DFT results

Task: estimate the r2SCAN+rVV10 result for a (001)-oriented Hg3SeS2 surface (#9) (top layer SeS2, then 3 Hg and, on the other side, top layer 3 Hg, then SeS2).
Answer: average surface formation energy 0.60 J m-2 and average isotropic surface stress (positive = tensile) 0.7 N/m

Q: What does r2SCAN+rVV10 give for the (010) surface of GeSiS3 (P21/c) (ending in S over Ge)?
A: The surface relaxation Δz of the outer S atoms (relative to the slab center, outward positive) is -0.06 Å.

Task: estimate the r2SCAN with HSE06 band edges result for germanium on the beryllium site in BeGeN2 (#33) (in equilibrium with the phases into which the crystal would decompose) (remark: further charges may be stable).
Answer: defect formation energy with EF halfway between the VBM and CBM 2.92 eV

Task: estimate the r²SCAN result for a (10-11)-oriented MgRu2O6 surface (#150) (top layer O (out of RuO3), then Ru).
Answer: E_vac − EF 6.0 eV

Task: estimate the r2SCAN+rVV10 with HSE06 band edges result for substitutional oxygen on the arsenic site in BeCdSn2As4 (#82) (in the growth that favours it most).
Answer: formation energy in the +1 charge state with the Fermi level at the valence band maximum 3.64 eV, formation energy in the 0 charge state with the Fermi level at the valence band maximum 3.64 eV and formation energy in the -1 charge state with the Fermi level at the valence band maximum 3.84 eV

Q: What does r²SCAN give for a (101)-oriented CoIr4 surface (#87) (top layer half a plane of Co, then Ir)?
A: The surface relaxation Δz of the outer Co atoms (relative to the slab center, outward positive) is -0.19 Å.

Task: estimate the r2SCAN+rVV10 result for the (201) face of antimonselite (Sb2Se3) (top layer Se, then Sb).
Answer: E − E_VBM of occupied surface states 0.12 eV, E_CBM − ESS (lowest unoccupied surface state) 0.14 eV and azimuthally averaged tensile surface stress 0.1 N/m

Q: What does r²SCAN give for Bi on Ge's site next to N on Ge's site in diamond-cubic Ge (Fd-3m)?
A: The association energy (energy cost of separating the pair) for Bi_{Ge}^{1+} + N_{Ge}^{1-} -> (Bi_{Ge}-N_{Ge})^{0} is 1.37 eV.

Q: What does r²SCAN give for a (111)-oriented YSc5N6 surface (#12) (top layer YScN2, then Sc2N2 and, on the other side, top layer Sc2N2, then Sc2N2)?
A: The average surface formation energy is 1.92 J m-2 and the average isotropic surface stress (positive = tensile) is 0.8 N/m.

Task: estimate the r2SCAN+rVV10 result for the (102) surface of Mg2HgZnSe4 (I-42m) (ending in Mg2HgZnSe4 over Mg2HgZnSe4).
Answer: surface energy σ 0.5 J m-2

Q: What does r²SCAN give for a (100)-oriented LiCaSi2 surface (#62) (top layer 2 Li, then Ca and, on the other side, top layer Ca, then Si)?
A: The average surface formation energy is 0.93 J m-2 and the average isotropic surface stress (positive = tensile) is -0.3 N/m.

Q: What does HSE give for a (100)-oriented Ru2HfSi surface (#225) (top layer half a plane of Ru, then HfSi, from the bulk band edges)?
A: The ionization potential (IP) is 3.1 eV.